Calculated properties

Task: estimate the HSE03 result for the Mg$_5$Bi (10-10) surface (space group R32, No. 155) (9.6 Å slab).
Answer: work function 3.50 eV

Q: What does OFR2 give for a (100) surface slab of MgHf$_2$Ni$_2$ (thickness: approx. 7 Å, indexing: ordered cell, substitution: Sc for outermost Hf)?
A: The work function is 3.56 eV.